Computed values

Crystal & Symmetry & Case & experiment & Method & Remark & Result \\
\hline
Al$_4$P$_3$As & Cm, No. 8 & (010) surface plane, 9.8 Å thick & - & DFT (r2SCAN) & - & ionisation energy 5.86 eV \\
ZnS & Cm & neutral Zn vacancy (site 6 of 7), 42-atom cell & - & WC & doubtful: the moment doesn't fit the electron count, so bands are partly filled on this k-mesh & net spin magnetic moment per cell 0.544 μB; max. atomic spin moment m$_s$ 0.104 μB \\
ZrNbW$_2$N$_4$ & Pmm2, No. 25 & neutral H in an interstitial position ($\mathrm{H_{i}}$), 32-atom host supercell, chemical potentials taken from the elemental phases & - & DFT (PBEsol) & - & E$_f$ 1.43 eV \\
RbNiCl3 & P63/mmc & Li substituting for Ni, 1 in 6 & - & revPBE & - & net spin magnetic moment per cell 9 μB; max. atomic spin moment m$_s$ 1.315 μB \\
Ti$_4$Pt$_4$Ge$_3$Si & Amm2, No. 38 & neutral Ti vacancy defect ($\mathrm{Vac_{Ti}}$) (site 2 of 3), periodic cell with 24 atoms & - & DFT (PBEsol) & - & average outward movement of the atoms coordinating the defect site -0.013 angstrom; largest host-atom relaxation distance 0.040 angstrom \\
C54 TiSi$_2$ & - & vanadium substituting for Ti, 8.33% V doping & - & DFT (PBE) & - & DOS within ~0.4 eV of E$_F$ 0.355 states/eV per atom \\
In$_3$AlSb$_2$As$_2$ & Pmm2, No. 25 & - & - & DFT (PBE) & - & alloy formation enthalpy from the Pmm2 parent compounds In$_3$AlSb$_4$ and In$_3$AlAs$_4$ 25.62 meV per atom \\
Sc3InAlN5 & Cm & Ga substituting for Sc (site 1 of 3), 1 in 9 & - & DFT (r2SCAN) & - & unit cell dimension a 9.881 angstrom; cell parameter along the b axis 4.473 angstrom; c 7.009 angstrom; average of the 6 shortest interatomic distances from the doping site 2.211 angstrom; relative variation of the volume per atom -1.014 % \\
wurtzite InSb & P63mc & (10-10) surface, 8.0 Å film & InSb (zincblende, F-43m): electron affinity = 4.59 eV (298 K) & DFT (PBEsol) & - & electron affinity (EA) 3.94 eV \\
ReMo3S5Te3 & Cm & two-dimensional (2D) nanosheet, 1-layer-thick film & - & PBE+D3(BJ) & - & average nearest-neighbor distance ⟨d$_{NN}$⟩ 2.468 angstrom; z$_{max}$ − z$_{min}$ of the atomic positions 3.667 angstrom; unit cell dimension a 3.252 angstrom; cell parameter along the b axis 11.29 angstrom \\
Ga$_4$As$_3$P & P$\bar{4}$3m, No. 215 & - & - & GFN1-xTB (tight binding) & - & modulus of rigidity (Hill average) 30.82 GPa; VRH Young's modulus 79.07 GPa; alloy formation enthalpy from the F$\bar{4}$3m parent compounds GaP and GaAs -14.63 meV per atom; Poisson's ratio (Hill) 0.283; H$_V$ (empirical estimate) 4.654 GPa; longitudinal sound speed in the polycrystalline material 4.652 km s⁻¹ \\
ScZn$_3$ & P6$_3$/mmc, No. 194 & - & - & DFT (PBEsol) & - & DOS within ~0.4 eV of E$_F$ 0.487 states/eV per atom \\